Computed values

Crystal, Case, Method, Remark, Result
α-cristobalite SiO2(101) with 4.9 single silanols per nm², "band of the O-H stretch of OH bonded to Si (2 modes per cell) at the reacting site after the step Hf-O-H* + HfCl4 → Hf-O-HfCl3* + HCl (earlier: HfCl4 binds at O-H and loses Cl as HCl, then H2O replaces the grafted group's Cl with OH, releasing HCl (three times)), 1.6 nm² cell", r2SCAN+rVV10, such values missed their lab check in r2SCAN+rVV10; the product may have lower forms, harmonic wavenumber of the lowest mode in the band 3781 cm^-1; highest harmonic frequency in the band 3807 cm^-1; band position in the harmonic approximation with the electric vector perpendicular to the surface 3786 cm^-1; harmonic wavenumber for an electric field parallel to the surface 3795 cm^-1
OH-terminated Si(111) (one OH per surface Si atom), "band of the bend of OH bonded to Si (mixed with the motion of the slab's own bonds; Si-O stretch of OH bonded to Si; 8 modes per cell) at the reacting site before the step O-H* + HfCl4 → O-HfCl3* + HCl, cell area 1.2 nm²", r2SCAN+rVV10, an idealized termination, harmonic wavenumber of the lowest mode in the band 907 cm^-1; highest harmonic frequency in the band 938 cm^-1
"Ir(111), with a quarter layer of O in fcc hollows (2×2)", "band of the skeletal bend at CH bonded to two C and Ir (the 4th highest in wavenumber of 4 such; 2 modes per cell) at the reacting site after the step RuCp2 → Ru(C5H5)* + C5H5*, 1.0 nm² cell", r2SCAN+rVV10, such values missed their lab check in r2SCAN+rVV10; the product may have lower forms, harmonic wavenumber of the lowest mode in the band 403 cm^-1; highest harmonic frequency in the band 415 cm^-1